Calculated properties

## TiGeO4 in P-421m, on the lattice of HfGeO4
PBEsol results
mean electron effective mass: 1.54 m_e

## PtSe2, sheet, +1.2% uniaxial strain in its plane, at right angles to a shortest lattice vector
PBE results
remark: doubtful
mean electron effective mass: 0.30 m_e

## alpha-PbO2-type SnO₂
PBEsol results
mean electron effective mass: 0.17 m_e
experimental value: SnO2 (P42/mnm): electron mass 0.3 m_e (density-of-states)

## MgCdZnO₃ in P3m1, -1% (112̄0) biaxial strain
LDA results
mean electron effective mass: 0.21 m_e